NaRh₂O₃(OH) in P2₁/m; r2SCAN; magnetization M 0.00 μ_B/atom
HfTi₂Ni₉ in P4/mmm; r2SCAN; magnetization M 0.00 μ_B/atom
ThMn₂Co₃ in P6/mmm; r2SCAN; magnetization M 1.73 μ_B/atom
K₂PdBi₂ in Cmcm; r²SCAN+rVV10; magnetization M 0.00 μ_B/atom
Ni₃AlO₃N in Pm-3m; r2SCAN; magnetization M 0.00 μ_B/atom
beta-K2CO3 in C2/c; r2SCAN; magnetization M 0.00 μ_B/atom
TiTaTe in P4/nmm; r²SCAN+rVV10; magnetization M 0.00 μ_B/atom
FeCoAl in P-3m1; r2SCAN; magnetization M 0.97 μ_B/atom
PbCu₂SiS₄ in Ama2; r2SCAN; magnetization M 0.00 μ_B/atom
Na₂LiPt₃ in R-3m; PBE; magnetization M 0.00 μ_B/atom
Mn(OH)Cl in P6₃mc; r²SCAN+U; magnetization M 0.00 μ_B/atom
AlOF (aluminum oxyfluoride) in Pmn2₁; r²SCANh; magnetization M 0.00 μ_B/atom
YNiSn in Pnma; PBE; magnetization M 0.00 μ_B/atom
Ba₃MnRu₂O₉ in R-3m; r²SCAN+U; magnetization M 0.07 μ_B/atom
Cs₂NaYH₆ in Fm-3m; r2SCAN; magnetization M 0.00 μ_B/atom
Cs₈Cu₇Cl₁₆ in Immm; r2SCAN; magnetization M 0.00 μ_B/atom
TlSmSe₂ in R-3m; PBE (remark: 4f moments left out); magnetization M 0.00 μ_B/atom
TaAs in I41md; r²SCAN+rVV10; magnetization M 0.00 μ_B/atom
RbLi₅Se₃ in P-3m1; r2SCAN; magnetization M 0.00 μ_B/atom
tetragonal lanthanum oxychloride in P4/nmm; r²SCAN+D4; magnetization M 0.00 μ_B/atom
TlVMoBr₆ in Cm; r²SCAN+U+rVV10; magnetization M 0.00 μ_B/atom
LiMoN₂ in R3m; r2SCAN; magnetization M 0.08 μ_B/atom
FeCl₃ (ferric chloride) in C2/m; r²SCAN+rVV10; magnetization M 0.00 μ_B/atom
LuOCl in P4/nmm; HSE06+D3; magnetization M 0.00 μ_B/atom
AlRuO₄ in I4₁md; r2SCAN; magnetization M 0.00 μ_B/atom
Sr₂NiTeO₆ in I4/m; r2SCAN; magnetization M 0.00 μ_B/atom
Cs3BP2 in Immm; r²SCAN+rVV10; magnetization M 0.00 μ_B/atom
Mn₃S₁₆ in P1; PBE; magnetization M 0.00 μ_B/atom
NiIrPS₃ in P2₁; r²SCAN+rVV10; magnetization M 0.00 μ_B/atom
InMo3Te3 in P63/m; r2SCAN; magnetization M 0.00 μ_B/atom
CsCuBeCl₄ in I-4; PBE; magnetization M 0.00 μ_B/atom
Ni₃GeP₂ in Cc; r2SCAN; magnetization M 0.00 μ_B/atom